Compound & Theory & Remark & Result \\
\hline
fcc Ag(100)/trigonal Nd2O2Se(0001) interface & r2SCAN+rVV10 with HSE06 band edges & this method failed a lab check: a barrier's change between two metals on one substrate; 4f levels left out & Schottky barrier to the conduction band 1.53 eV; Schottky barrier to the valence band 1.45 eV \\
tetragonal Bi2O2Se(103) deposited on cubic InP(110) & r2SCAN+rVV10 with HSE06 band edges & - & barrier height for holes going from Bi2O2Se to InP -0.172 eV; barrier height for electrons going from InP to Bi2O2Se -0.606 eV \\
CdSe/Zn0.4375Cd0.1875Mg0.375Se on CdS0.875Se0.125(001) & HSE06 + SOC & - & barrier height for electrons going from CdSe to Zn0.4375Cd0.1875Mg0.375Se 0.749 eV; barrier height for holes going from CdSe to Zn0.4375Cd0.1875Mg0.375Se 0.361 eV; calculated bandgap of CdSe 1.31 eV; calculated bandgap of Zn0.4375Cd0.1875Mg0.375Se 2.42 eV \\
tetragonal HfSiS(001)/cubic ScPtSb(110) interface & r2SCAN+rVV10 with HSE06 band edges & this method failed a lab check: a barrier's change between two metals on one substrate & Schottky barrier to the conduction band 0.951 eV; Schottky barrier to the valence band -0.174 eV \\
β-BeO2H2(011) deposited on orthorhombic Ca2Ge(001) & r2SCAN+rVV10 with HSE06 band edges & - & barrier height for holes going from BeO2H2 to Ca2Ge -5.85 eV; barrier height for electrons going from Ca2Ge to BeO2H2 1.05 eV \\
LiGaO2(010) with a Pd(001) overlayer & r2SCAN+rVV10 & - & interfacial separation 1.92 angstrom \\
orthorhombic Ba2PdF6(100) with a cubic CdS(100) overlayer, fit 2 & r2SCAN+rVV10 & - & work of separation W_sep 0.970 J/m2; d_min (film–substrate) 2.26 angstrom; interfacial dipole energy -0.0112 eV \\
monoclinic TaSe3(10-1)/zinc-blende AlSb(110) interface & r2SCAN+rVV10 with HSE06 band edges & this method failed a lab check: a barrier's change between two metals on one substrate & Schottky barrier to the conduction band 0.846 eV; Schottky barrier to the valence band 0.708 eV \\
rhombohedral RbHoSe2(0001) deposited on cubic Ge(110) & r2SCAN+rVV10 with HSE06 band edges & 4f levels left out & barrier height for holes going from RbHoSe2 to Ge -0.141 eV; barrier height for electrons going from Ge to RbHoSe2 1.75 eV \\
Fm-3m PaAs(100) on F-43m BeTe(100) & r2SCAN+rVV10 with HSE06 band edges & this method failed a lab check: a barrier's change between two metals on one substrate & Schottky barrier to the conduction band 1.46 eV; Schottky barrier to the valence band 0.924 eV \\
monolayer PtTeS stacked on monolayer HfNBr & r2SCAN+rVV10 with HSE06 band edges & - & barrier height for electrons going from HfNBr to PtTeS -1.23 eV \\
tetragonal InGaAs2(100) [zincblende (110)] with a SnSe(100) (Pnma) overlayer & r2SCAN+rVV10 & - & work of separation W_sep 0.396 J/m2; d_min (film–substrate) 2.78 angstrom; interfacial dipole energy -0.479 eV \\